Calculations on HfP2Sc (I41/amd) with HSE06 (remark: doubtful: it includes the strain energy of another functional's geometry) yield an enthalpy of formation of -1.57 eV atom⁻¹.